Calculated properties

Q: What does DFT-r2SCAN give for an O atom (bonded to 1 In, 1 Ga and 1 Zn; 3.33 Å from the defect) at an O vacancy holding one H (charge +1; as H on metal; the missing O was bonded to 1 In and 2 Ga; nearest metals Ga at 2.1 Å, In at 2.5 Å, Ga at 2.6 Å, Ga at 3.2 Å and Ga at 3.4 Å) in amorphous In-Ga-Zn-O (In:Ga:Zn = 1:4:1) (remark: such values missed their lab check; a learned potential made the glass)?
A: The C_Q (e²qQ/h) of ¹⁷O is -4.07 MHz and the asymmetry parameter η of the electric field gradient tensor is 0.77.

Q: What does HSE06 on r2SCAN geometries give for an O atom (bonded to 1 In, 1 Ga and 2 Zn; 3.59 Å from the defect) at an O vacancy holding two H (charge 0; as two H on metals; the missing O was bonded to 3 In and 1 Ga; nearest metals In at 2.1 Å, Ga at 2.2 Å, In at 2.4 Å, In at 2.4 Å and Ga at 3.7 Å) in amorphous In-Ga-Zn-O (In:Ga:Zn = 3:2:1) (remark: such values missed their lab check; a learned potential made the glass; the sign means little, as η is near 1)?
A: The C_Q (e²qQ/h) of ¹⁷O is 3.20 MHz.

Task: estimate the LAK on r2SCAN geometries result for an O atom (bonded to 3 Ga at 1.88 to 1.95 Å) in amorphous In-Ga-Zn oxide (In:Ga:Zn = 1:2:1) (defect-free, quenched sample 7) (remark: such values missed their lab check; a learned potential made the glass).
Answer: C_Q (e²qQ/h) of ¹⁷O 5.98 MHz

Task: estimate the DFT-r2SCAN result for an O atom (bonded to 3 Ga; 3.68 Å from the defect) at interstitial H (charge -1; as H on metal; nearest metals Ga at 1.5 Å, Ga at 2.6 Å, Ga at 3.4 Å, Ga at 3.4 Å and Ga at 3.5 Å) in amorphous form of Ga₂O₃ (remark: such values missed their lab check; a learned potential made the glass; usually not the lowest form at this charge).
Answer: C_Q (e²qQ/h) of ¹⁷O 5.26 MHz and asymmetry parameter η of the electric field gradient tensor 0.54

Task: estimate the LAK on r2SCAN geometries result for an O atom (bonded to 3 In and 1 Zn; to 2 In and 1 Zn without the defect; 3.82 Å from the defect) at an O vacancy (charge 0; the missing O was bonded to 1 In and 3 Zn; nearest metals In at 1.9 Å, Zn at 2.0 Å, Zn at 2.3 Å, Zn at 2.4 Å and In at 2.9 Å) in amorphous In-Zn mixed oxide with a molar In-to-Zn ratio of 1:1 (remark: such values missed their lab check; a learned potential made the glass; it may ionize in a larger cell).
Answer: C_Q (e²qQ/h) of ¹⁷O 2.76 MHz

Task: estimate the HSE06 on r2SCAN geometries result for an O atom (bonded to 3 Ga; 2.62 Å from the defect) at interstitial H (charge -1; as a hydroxyl; nearest metals Ga at 2.4 Å, Ga at 2.6 Å, In at 2.6 Å, Ga at 2.7 Å and In at 3.0 Å) in amorphous In-Ga mixed oxide with a molar In-to-Ga ratio of 1:2 (remark: such values missed their lab check; a learned potential made the glass; metals trap two of the electrons, and in HSE06 such forms are almost never as stable as charge +1).
Answer: C_Q (e²qQ/h) of ¹⁷O 6.66 MHz

Task: estimate the DFT-r2SCAN result for an O atom (of a hydroxyl; neighbours Zn at 2.00 Å (which has 4 O), Zn at 2.08 Å (4 O), Zn at 2.10 Å (4 O); H at 0.972 Å; 0.97 Å from the defect) at interstitial H (charge -1; as a hydroxyl; nearest metals In at 2.5 Å, Zn at 2.5 Å, Zn at 2.6 Å, Zn at 2.6 Å and Zn at 2.7 Å) in amorphous In-Zn mixed oxide with a molar In-to-Zn ratio of 1:3 (remark: such values missed their lab check; a learned potential made the glass; it may ionize in a larger cell; metals trap two of the electrons, and in HSE06 such forms are almost never as stable as charge +1; includes a lasting rearrangement of the glass).
Answer: C_Q (e²qQ/h) of ¹⁷O -5.88 MHz and asymmetry parameter η of the electric field gradient tensor 0.31

Task: estimate the DFT-r2SCAN result for an O atom (bonded to 3 In and 1 Ga; to 2 In and 1 Ga without the defect; 3.42 Å from the defect) at an O vacancy holding one H (charge -1; as H on metal; the missing O was bonded to 3 In and 1 Ga; nearest metals In at 1.9 Å, Ga at 2.1 Å, In at 2.1 Å, In at 2.6 Å and In at 3.3 Å) in amorphous In-Ga mixed oxide with a molar In-to-Ga ratio of 2:1 (remark: such values missed their lab check; a learned potential made the glass; the structure isn't a minimum in HSE06; it may ionize in a larger cell; metals trap two of the electrons, and in HSE06 such forms are almost never as stable as charge +1).
Answer: C_Q (e²qQ/h) of ¹⁷O 2.95 MHz and asymmetry parameter η of the electric field gradient tensor 0.50

Task: estimate the DFT-r2SCAN result for an O atom (bonded to 3 In; 3.79 Å from the defect) at interstitial H (charge -1; as H on metal; nearest metals Zn at 1.6 Å, Zn at 1.8 Å, Zn at 2.9 Å, In at 2.9 Å and In at 3.1 Å) in amorphous In-Zn mixed oxide with a molar In-to-Zn ratio of 2:1 (remark: such values missed their lab check; a learned potential made the glass; usually not the lowest form at this charge).
Answer: C_Q (e²qQ/h) of ¹⁷O 2.61 MHz and asymmetry parameter η of the electric field gradient tensor 0.57

Task: estimate the DFT-r2SCAN result for an O atom (bonded to 2 Ga and 1 Zn; 3.40 Å from the defect) at interstitial H (charge +1; as a hydroxyl; nearest metals Ga at 2.3 Å, Ga at 2.5 Å, Ga at 2.5 Å, Ga at 2.7 Å and Zn at 2.8 Å) in amorphous Ga-Zn oxide (Ga:Zn = 2:1) (remark: such values missed their lab check; a learned potential made the glass; includes a lasting rearrangement of the glass).
Answer: C_Q (e²qQ/h) of ¹⁷O 5.22 MHz and asymmetry parameter η of the electric field gradient tensor 0.60

Q: What does HSE06 on r2SCAN geometries give for an O atom (bonded to 1 In and 2 Ga; 2.35 Å from the defect) at an O vacancy (charge 0; the missing O was bonded to 3 Ga; nearest metals Ga at 1.5 Å, Ga at 1.6 Å, Ga at 2.3 Å, In at 3.5 Å and Ga at 3.7 Å) in amorphous In-Ga mixed oxide with a molar In-to-Ga ratio of 1:5 (remark: such values missed their lab check; a learned potential made the glass)?
A: The C_Q (e²qQ/h) of ¹⁷O is 2.81 MHz.

Task: estimate the r2SCAN with semicore states result for an O atom (bonded to 1 In and 3 Zn at 1.96 to 2.03 Å) in amorphous In-Zn mixed oxide with a molar In-to-Zn ratio of 5:1 (defect-free, quenched sample 6) (remark: such values missed their lab check; a learned potential made the glass).
Answer: C_Q (e²qQ/h) of ¹⁷O 2.81 MHz